Calculated properties

PbMgCoF6 in P-31c, no. 163 / r2SCAN+U / calculated least direct gap: 3.93 eV / calculated band gap with spin-orbit coupling: 3.86 eV
La2Pt3AlGe4 in P-4m2, no. 115 / r2SCAN / colour CIELAB (L*): 74 / colour CIELAB (a*): 0.00 / colour CIELAB (b*): -2 / colour CIELAB (C*): 2
RbCe(CO3)2 in C2/c / r2SCAN+U / energy of formation: -2.39 eV/atom
Rb2Al2O(PO4)2 in P-1 / r2SCAN shifted to the HSE06 gap / refractive index at 589 nm (at 13° from a): 1.53 / refractive index at 589 nm (at 25° from b): 1.53 / refractive index at 589 nm (at 44° from c): 1.54